DFT results

Calculations on hexagonal MoSe4V (space group P-6m2) with vdW-DF-C09 yield a D(E) averaged from about 0.2 eV below to about 0.2 eV above EF of 0.264 states/eV per atom, a degree of spin polarisation around EF of -31.09 % and a largest on-site spin moment of 0.804 Bohr magnetons.
Calculations on TiTa4 (space group R-3m) (-3.6% biaxial strain in the (0001) plane, other dimensions held) with HSE06 hybrid DFT yield a D(E) averaged from about 0.2 eV below to about 0.2 eV above EF of 1.121 states/eV per atom, a total energy per atom referenced to zero strain of 70.18 meV/atom and a mean in-plane stress σ∥ (positive = tensile) of -18.51 GPa.
With DFT (PBEsol), we obtain for cubic SnTi3 (space group Pm-3n) a D(E) averaged from about 0.2 eV below to about 0.2 eV above EF of 1.642 states/eV per atom.
With HSE06 hybrid DFT, we obtain for hexagonal AlCW2 (space group P6_3/mmc) (using the Ti2AlC cell parameters) a D(E) averaged from about 0.2 eV below to about 0.2 eV above EF of 0.452 states/eV per atom.
Calculations on cubic MnNi3S4 (space group P-43m) (biaxial ε∥ = -2.25%, (110) plane) with LAK yield a D(E) averaged from about 0.2 eV below to about 0.2 eV above EF of 0.574 states/eV per atom.
With HSE06 hybrid DFT, we obtain for rhombohedral C3Ge5 (space group R3m) a D(E) averaged from about 0.2 eV below to about 0.2 eV above EF of 0.158 states/eV per atom.
Calculations on ZrNbGe2Sb2 (space group P4mm) (-1% biaxial strain in the (001) plane) with DFT-LDA yield a D(E) averaged from about 0.2 eV below to about 0.2 eV above EF of 0.280 states/eV per atom, a total energy per atom referenced to zero strain of 3.194 meV/atom and a mean in-plane stress σ∥ (positive = tensile) of -2.651 GPa.
Calculations on Al5As2Sb3 (space group R-3m) with r2SCAN meta-GGA yield a D(E) averaged from about 0.2 eV below to about 0.2 eV above EF of 0.376 states/eV per atom.